diamond (C), Be–As complex (Be_C–As_C), charge -1, atom: C with 3 C at 1.50 to 1.52 Å and 1 Be at 1.61 Å, 1.6 Å from the defect by HSE06 ΔSCF on r2SCAN geometries (remark: such values missed their lab check; one k-point can split like atoms by about 0.3 eV) => core-level C 1s binding-energy shift (relative to the perfect crystal) -3.21 eV
dissociation of adsorbed Al(C2H5)3 into adsorbed Al(C2H5)2 and C2H5 on the Al/Co-terminated CoAl(110) surface already bearing 4.4 C2H5 per nm², 0.91 nm² cell by harmonic transition-state theory on r2SCAN+rVV10//rev-vdW-DF2 (remark: the same calculation in rev-vdW-DF2 missed its lab check on clean surfaces' barriers; an adsorbed state may be short-lived; it may split as it lands; the layer rearranges into a higher form than its reference, and a lower one may exist; getting through the layer probably has a higher barrier; the slab's lower magnetic state isn't used; may be too fast, as any rise to the separated fragments isn't counted) => log10 of the forward rate constant in s⁻¹ (200 °C) 5.0, log10 of the forward rate constant in s⁻¹ (300 °C) 5.8, log10 of the forward rate constant in s⁻¹ (400 °C) 6.5
P vacancy decorated with O near the Al2O3 on In-terminated InP(001) interface, 2.0 Å into the InP from interface 1, the upper cation-terminated (001) face of InP against Al2O3 by HSE06 (remark: one site in one model; shallow levels aren't counted; includes a wider rearrangement of the stack) => stable charge with the Fermi level at the VBM of InP 1 e, stable charge with the Fermi level at the CBM of InP -1 e
3C-SiC (space group F-43m), interstitial Mo, in the lowest form on its migration path by r2SCAN (remark: not checked against measurements) => relaxation volume (charge +1, Fermi level at the valence band top) 18.6 Å³, relaxation volume (charge +1, Fermi level at the conduction band bottom) 18.1 Å³
third TS in breaking the Si-Si bond of the silicon model cluster SiF3-Si(OH)3 with HF2⁻ ions in water, 3 further explicit waters, etchant at 1 mol/L, associative path; at this point: Si-Si breaks by B3LYP-D4/C-PCM => Si-Si distance (bond to the leaving group) 3.663 Å, magnitude of the imaginary frequency 46 cm-1
the second transition state in the aqueous cleavage of the Si-O bond of Si(OSiH3)(CH3)2-OSiH3 (a cluster model of a low-k organosilicate) by OH⁻ with N(CH3)4⁺, 3 further explicit waters, etchant at 1 mol/L, its parts already together, associative path; at this point: Si-O breaks by B3LYP-D4/C-PCM => Si-O distance (bond to the leaving group) 2.322 Å, magnitude of the imaginary frequency 134 cm-1
Ti2CN (space group I4_1/amd), Bi substitutional on C, an ordered alloy by r2SCAN => Bader charge of Bi -0.63 e, magnetic moment of Bi 0 μB, relaxation volume 23.5 Å³, shortest Bi-Ti distance 2.44 Å, shortest Bi-N distance 3.06 Å, shortest Bi-C distance 3.06 Å
bare Ge(100), with buckled dimers (p(2×2)), surface Ge atom (bonded to 3 Ge, and to O of the adsorbate; 0.6 Å below the adsorbate-free surface's top heavy atom; one of 2 alike) beside intact adsorbed O3, coverage 0.78 per nm² by PBEsol ΔSCF on r2SCAN+rVV10 geometries (remark: a 3p hole stands in for the 3d one; at best metastable, as a reacted form is lower) => core-level Ge 3d5/2 binding energy (from the vacuum level of the adsorbate-free surface, calibrated to one measured line) 34.00 eV, core-level Ge 3d5/2 binding-energy shift (relative to the substrate's own line) 0.18 eV